Computed values

Compound	Symmetry	Functional	Result
LiAcPd2Ge2	P-3m1	r2SCAN	enthalpy of formation -0.79 eV atom⁻¹
cubic Mg2PtZr	No. 216	r2SCAN	first-order pressure coefficient of the electronic gap 19.2 meV/GPa; computed band gap volume deformation potential -2.12 eV; computed direct band gap deformation potential ∂E_g,dir/∂ln V -1.29 eV; B 110 GPa
trigonal O6TeTlV	No. 149	r2SCAN	shear elastic modulus 23.7 GPa; elastic modulus 62.6 GPa; Poisson ratio (ν) 0.32; density ρ 5.71 g cm⁻³; B 41.1 GPa; Ranganathan–Ostoja-Starzewski anisotropy index 3.3
orthorhombic Al3Si4Y2	No. 64	r2SCAN	DOS at the Fermi level 0.27 per eV per atom
AuSn4	I41/a	r2SCAN	ρλ along the worst axis 12.8 ×10⁻¹⁶ Ω m²
Li(XeF2)3(AsF6)	P21	r2SCAN+rVV10	effective hole mass parallel to b 36 m_0; hole effective mass m_h* at 20° from the (100) normal 37 m_0
NbNi8	I4/mmm	r2SCAN	principal component of the electric field gradient at the niobium site -2.25 ×10²¹ V/m²; η of the EFG at Nb 0.00; absolute value of the nuclear quadrupole coupling constant of niobium 17.4 MHz; highest-frequency Nb NQR line 2.90 MHz
Ca2PbUS6	R3	r2SCAN+rVV10	E_hull 109 meV atom⁻¹; cohesion energy 4.78 eV atom⁻¹; density ρ 4.57 g cm⁻³; formation enthalpy with spin-orbit coupling -1.570 eV atom⁻¹
tetragonal Au3Ca2	No. 127	r2SCAN	DOS at the Fermi level 0.33 per eV per atom
Cu3Au4	C2/m	r2SCAN	real dielectric function ε_1(633 nm) -11; imaginary part of the dielectric constant at a wavelength of 633 nm 8.3
orthorhombic AlFe14Ti	No. 65	r2SCAN	enthalpy of formation -0.08 eV atom⁻¹
tetragonal MnRb2S4Sn	No. 82	r2SCAN+rVV10	energy separation to the next valence band of the same spin 0.62 eV
monoclinic Ba2S8U3	No. 12	r2SCAN+rVV10	Bader partial charge averaged over Ba sites 1.54 e; Bader partial charge averaged over U sites 2.11 e; Bader partial charge averaged over S sites -1.18 e
monoclinic Ag2As2NaRb3	No. 6	HSE06	computed direct band gap 1.67 eV; computed band-gap energy (incl. SOC) 1.45 eV
tetragonal InNiSc2	No. 123	r2SCAN	C11 149 GPa; C12 54.0 GPa; C13 71.9 GPa; C33 115 GPa; C44 53.3 GPa; C66 48.5 GPa
tetragonal AgGa2SrZn	No. 119	r2SCAN	bare Drude plasma energy 5.78 eV; lowest unscreened intraband plasma energy over electric-field directions 5.40 eV; lowest plasmon frequency 11.93 eV; localized surface plasmon resonance quality factor −ε_1/ε_2 at 633 nm 0.26; absorptance averaged over the solar spectrum in the opaque limit 36 %; daylight transmittance of a 10 nm film 31 %